Computed values

At the MACE-MPA-0 (machine-learned potential) level, BaCr2As2 (I4/mmm) (remark: not the ground state; doubtful: it relaxed to a cell whose proportions differ from the given one's by over 8%) shows an energy of formation of -0.49 eV per atom. At the PET-OMat-S (machine-learned potential) level, orthorhombic Al3 Ni2 Pt1(010) (Cmmm) (12.3 Å thick film) shows a surface energy of 1.54 J/m². At the WC level, Zn substituting for Tl in NaTlIn2C2 (P-6m2) (1 in 4) (remark: doubtful: it includes the strain energy of another functional's geometry) shows a substitution energy of 1.16 eV. According to r²SCAN, zincblende gallium(III) nitride(110) (F$\bar{4}$3m) (8.0 Å thick film) has an ionization potential of 5.94 eV. As measured, GaN (P63mc) has an ionisation energy of 7.5 eV (p-type; sum of electron affinity and band gap). At the r²SCAN level, the (11-20) surface of CdSiNSb (P3m1) (5.9 Å film) shows an electron affinity of 4.07 eV. At the HSE level, a freestanding sheet of rhombohedral Bi1 S1 Sb1 Te2 (R3m) (2 layers thick) (remark: doubtful) shows an electron affinity of 4.03 eV. At the GGA-PBE level, hexagonal N2 W1 Zr1(11$\bar{2}$0) (P$\bar{6}$m2) (3.6 Å thick film) (remark: doubtful: it includes the strain energy of another functional's geometry) shows a surface energy of 1.36 J/m². At the SevenNet-l3i5 (machine-learned potential) level, FeCoSi4 (R-3m) shows a lowest optical phonon at the zone centre (negative if imaginary) of 88.30 cm⁻¹.